First-principles data

r²SCAN+rVV10 predicts that rhombohedral Bi₂Se₃(0001) grown on rhombohedral KDyS₂(0001) has a work of separation of 0.290 J/m², a shortest distance across of 3.45 Å and an interface dipole of 2.23 eV.
r²SCAN+rVV10 gives Pm-3m LaAlO3(100) on Fm-3m RbI(100) a work of separation of 0.460 J/m², a shortest distance across of 2.52 Å and an interface dipole of 0.665 eV.
r²SCAN+rVV10 predicts that I4/m Zr5Te4(110) on Pm-3m RuAl(100) has a work of separation of 3.08 J/m², a shortest distance across of 2.52 Å and a contact potential of -0.925 eV.
r²SCAN+rVV10 gives tetragonal Nb₃Si₂(100) grown on wurtzite-stannite Cu₂CdSiSe₄(110) (remark: this method failed a lab check: work of separation) a work of separation of 2.13 J/m².
r²SCAN+rVV10 predicts that rhombohedral RbTbSe₂(112̄0) grown on InSe(0001) [P6₃/mmc], lattice match 2 has a work of separation of 0.266 J/m², a shortest distance across of 3.27 Å and an interface dipole of -0.285 eV.
r²SCAN+rVV10 gives Pnma MoO3(100) on Fm-3m MgO(100) a work of separation of 0.363 J/m², a shortest distance across of 2.38 Å and an interface dipole of 1.68 eV.
r²SCAN+rVV10 gives body-centered cubic Li(110) grown on hexagonal ZrNi₃(0001) a work of separation of 2.18 J/m², a shortest distance across of 2.46 Å and a contact potential of -1.45 eV.
r²SCAN+rVV10 predicts that Cmcm ScSi(001) on R-3c AlF3(0001), fit 3 (remark: this method failed a lab check: work of separation) has a work of separation of 1.11 J/m².
r²SCAN+rVV10 predicts that hexagonal MnBi(101̄0) grown on face-centered cubic Al(111) has a work of separation of 1.04 J/m², a shortest distance across of 2.69 Å and a contact potential of 0.248 eV.
r²SCAN+rVV10 predicts that monoclinic Cu₂SiSe₃(010) grown on tetragonal BiOI(001) has a work of separation of 0.234 J/m², a shortest distance across of 3.63 Å and an interface dipole of 0.0219 eV.
r²SCAN+rVV10 predicts that Fm-3m Pt(110) on Fm-3m Ac(100), fit 4 has a work of separation of 4.71 J/m², a shortest distance across of 2.88 Å and a contact potential of 2.82 eV.
r²SCAN+rVV10 predicts that orthorhombic YAlO₃(100) grown on cubic BaSnO₃(110) has a work of separation of 2.03 J/m², a shortest distance across of 1.79 Å and an interface dipole of 0.447 eV.
r²SCAN+rVV10 predicts that Pm-3m LaPd3(100) on Pnma SrCaGe(001), fit 3 (remark: this method failed a lab check: work of separation) has a work of separation of 2.47 J/m².
r²SCAN+rVV10 gives cubic HoTe(100) grown on orthorhombic Mg₂SiO₄(100) (remark: this method failed a lab check: work of separation) a work of separation of 0.571 J/m².
r²SCAN+rVV10 predicts that hexagonal Na₃Sb(101̄0) grown on hexagonal ZnO(101̄0) has a work of separation of 0.920 J/m², a shortest distance across of 2.30 Å and an interface dipole of -1.84 eV.
r²SCAN+rVV10 predicts that body-centered cubic Mo(110) grown on tetragonal Sn(100) has a work of separation of 3.24 J/m², a shortest distance across of 2.77 Å and a contact potential of 0.593 eV.
r²SCAN+rVV10 predicts that rhombohedral NaScO₂(101̄4) grown on tetragonal BaTiO₃(100) has a work of separation of 1.15 J/m², a shortest distance across of 1.93 Å and an interface dipole of -1.62 eV.
r²SCAN+rVV10 gives cubic GeTe(110) grown on t-ZrO₂(100), lattice match 2 a work of separation of 0.698 J/m², a shortest distance across of 1.89 Å and an interface dipole of 1.48 eV.
r²SCAN+rVV10 gives the Cd(0001)/LiCl(110) interface (remark: this method failed a lab check: a work of adhesion's change between two substrates) a work of separation of 0.310 J/m², a work of adhesion (at most twice the metal's surface energy) of 0.309 J/m² and a contact angle of 109 degrees.
r²SCAN+rVV10 gives hexagonal Zr(0001) grown on cubic Li₂Se(111) (remark: this method failed a lab check: work of separation) a work of separation of 0.781 J/m².
r²SCAN+rVV10 predicts that orthorhombic CaH₂(001) grown on hexagonal MoTe₂(0001) has a work of separation of 0.432 J/m², a shortest distance across of 3.12 Å and an interface dipole of -0.223 eV.
r²SCAN+rVV10 gives Pd(111) on ZnO(10−10) (wurtzite structure) (remark: this method failed a lab check: a work of adhesion's change between two substrates) a work of separation of 1.71 J/m², a work of adhesion (at most twice the metal's surface energy) of 1.71 J/m² and a contact angle of 95.4 degrees.
r²SCAN+rVV10 predicts that rutile-type IrO₂(100) grown on cubic AlP(110) (remark: this method failed a lab check: work of separation) has a work of separation of 2.96 J/m².
r²SCAN+rVV10 gives zircon-type TbAsO₄(100) grown on tetragonal CuGaS₂(101) a work of separation of 0.395 J/m², a shortest distance across of 2.00 Å and an interface dipole of -0.793 eV.
r²SCAN+rVV10 predicts that Cd(0001) on YF3(010) (β-YF3 structure) (remark: this method failed a lab check: a work of adhesion's change between two substrates) has a work of separation of 0.300 J/m², a work of adhesion (at most twice the metal's surface energy) of 0.302 J/m² and a contact angle of 110 degrees.
r²SCAN+rVV10 predicts that rhombohedral Ba₃Nb₂O₈(0001) grown on cuprite Cu₂O(111) has a work of separation of 1.03 J/m², a shortest distance across of 1.86 Å and an interface dipole of -2.93 eV.
r²SCAN+rVV10 predicts that face-centered cubic Pt(111) grown on rock-salt PbPo(111) (remark: this method failed a lab check: work of separation) has a work of separation of 1.51 J/m².
r²SCAN+rVV10 predicts that F-43m HoNiSb(110) on F-43m GaAs(110) has a work of separation of 1.38 J/m², a shortest distance across of 2.39 Å and an interface dipole of -0.903 eV.
r²SCAN+rVV10 predicts that rhombohedral LaAlO₃(112̄0) grown on tetragonal CuGaSe₂(110), lattice match 2 has a work of separation of 1.33 J/m², a shortest distance across of 1.88 Å and an interface dipole of -1.58 eV.
r²SCAN+rVV10 gives a stack of two ThTe₂Br₂ monolayers (remark: this method failed a lab check: work of separation) a work of separation of 0.231 J/m².
r²SCAN+rVV10 gives hexagonal CuI(101̄0) grown on rhombohedral Al₂O₃(0001) a work of separation of 0.533 J/m², a shortest distance across of 2.06 Å and an interface dipole of 0.101 eV.
r²SCAN+rVV10 predicts that the Pt(111)/SrO-ended SrTiO₃(001) interface (remark: this method failed a lab check: a work of adhesion's change between two substrates) has a work of separation of 1.04 J/m², a work of adhesion (at most twice the metal's surface energy) of 1.04 J/m² and a contact angle of 120 degrees.